bare W(110), surface W atom (bonded to H and 10 W, and to C of the adsorbate; level with the adsorbate-free surface's top heavy atom) beside reacted thiophene (split into C4H4 (on W) and S (on W)), coverage 0.88 per nm² by r2SCAN ΔSCF on r2SCAN+rVV10 geometries (remark: its lab check passed, but had no case like this; other products may be lower) -> Fermi-referenced W 4f7/2 XPS binding energy calibrated to a single measured peak 31.26 eV, W 4f7/2 BE shift from the substrate signal -0.13 eV, ΔBE_initial(W 4f7/2) vs. substrate peak 0.01 eV, final-state relaxation term in BE(W 4f7/2) − BE(substrate W 4f7/2) -0.14 eV